r²SCAN+D4 gives a neutral missing zinc atom in MgZn2S3 (magnesium zinc sulfide) in Cmc21 (48-atom cell) a computed widest band gap in the vicinity of the Fermi level of 3.132 eV and a computed ε(lowest unoccupied) − ε(highest occupied) of 0.000 eV.
HSE06 hybrid DFT gives a neutral missing zinc atom in Rb2ZnP2Se6 in P-1 (44-atom cell) a computed widest band gap in the vicinity of the Fermi level of 2.309 eV and a computed ε(lowest unoccupied) − ε(highest occupied) of 2.309 eV.
HISS+SOC predicts that Sn substituting for Pb (site 1 of 8) in Pb8S3Se3Te2 in Pm (1 in 16) has a computed widest band gap in the vicinity of the Fermi level of 0.581 eV and a computed ε(lowest unoccupied) − ε(highest occupied) of 0.581 eV.
HSE06 hybrid DFT gives a neutral missing silver atom in ScAgZrS4 (scandium silver zirconium sulfide) in Imma (28-atom cell) a computed widest band gap in the vicinity of the Fermi level of 1.509 eV and a computed ε(lowest unoccupied) − ε(highest occupied) of 0.000 eV.
r²SCAN-L predicts that CsC (cesium carbide) in P31m has a computed widest band gap in the vicinity of the Fermi level of 3.072 eV and a computed ε(lowest unoccupied) − ε(highest occupied) of 3.072 eV.
r²SCAN+rVV10 predicts that substitutional silicon on the phosphorus site (site 3 of 4) in Ga2Al5P4As3 in R3m (1 in 16) (remark: doubtful: the moment doesn't fit the electron count, so bands are partly filled on this k-mesh) has a computed widest band gap in the vicinity of the Fermi level of 1.235 eV and a computed ε(lowest unoccupied) − ε(highest occupied) of 0.000 eV.
r2SCAN meta-GGA predicts that Pb substituting for Si in BaCuSi2P3 in P21/m (1 in 8) has a computed widest band gap in the vicinity of the Fermi level of 0.668 eV and a computed ε(lowest unoccupied) − ε(highest occupied) of 0.668 eV.
HSE06 hybrid DFT predicts that Sr3IrO6 (strontium iridium oxide) in P21/c (remark: not the ground state) has a computed widest band gap in the vicinity of the Fermi level of 1.681 eV, a computed ε(lowest unoccupied) − ε(highest occupied) of 1.681 eV and a largest local spin magnetic moment μ_spin of 1.486 μ_B.
DFT-LDA predicts that YSc4In3N8 (yttrium scandium indium nitride) in Pm has a computed widest band gap in the vicinity of the Fermi level of 1.078 eV and a computed ε(lowest unoccupied) − ε(highest occupied) of 1.078 eV.
PBEsol0 predicts that Sn substituting for Pb in Rb2ThPbS4 in P2/m (1 in 4) has a computed widest band gap in the vicinity of the Fermi level of 2.976 eV and a computed ε(lowest unoccupied) − ε(highest occupied) of 2.976 eV.
HSE06 hybrid DFT gives substitutional carbon on the oxygen site (6-fold site) in orthorhombic perovskite KNbO3 (1 in 18) a computed widest band gap in the vicinity of the Fermi level of 2.272 eV, a computed ε(lowest unoccupied) − ε(highest occupied) of 2.272 eV and a total magnetic moment per cell of 2 μ_B.
HSE06+D3(BJ) gives substitutional cadmium on the silver site in CaAgSeCl in R-3m (1 in 8) a computed widest band gap in the vicinity of the Fermi level of 1.774 eV, a computed ε(lowest unoccupied) − ε(highest occupied) of 0.145 eV, a total magnetic moment per cell of 1 μ_B and a largest local spin magnetic moment μ_spin of 0.190 μ_B.
HSE06 hybrid DFT gives substitutional sulfur on the chlorine site in LiAg3Cl4 (lithium silver chloride) in I-42m (25% S) a computed widest band gap in the vicinity of the Fermi level of 2.820 eV and a computed ε(lowest unoccupied) − ε(highest occupied) of 0.000 eV.
HSE06 hybrid DFT predicts that a neutral Al interstitial in Ga6AlPAs6 in R3m (42-atom cell) has a computed widest band gap in the vicinity of the Fermi level of 0.754 eV and a computed ε(lowest unoccupied) − ε(highest occupied) of 0.000 eV.
HSE06 hybrid DFT predicts that a neutral missing germanium atom in Sn3GeSi2 in I-4m2 (30-atom cell) has a computed widest band gap in the vicinity of the Fermi level of 0.297 eV and a computed ε(lowest unoccupied) − ε(highest occupied) of 0.000 eV.
HISS predicts that substitutional sulfur on the oxygen site (2-fold site) in K2H6CoP2O8 in C2/m (1 in 16) has a computed widest band gap in the vicinity of the Fermi level of 5.986 eV, a computed ε(lowest unoccupied) − ε(highest occupied) of 5.986 eV, a total magnetic moment per cell of 6 μ_B and a largest local spin magnetic moment μ_spin of 2.746 μ_B.